According to r2SCAN, monoclinic CGeSi₁₀ in Cm (remark: doubtful: it includes the strain energy of another functional's geometry) has an excess enthalpy over a mechanical mixture of C2/m GeSi₅ and C2/m CSi₅ of -10.91 meV atom⁻¹.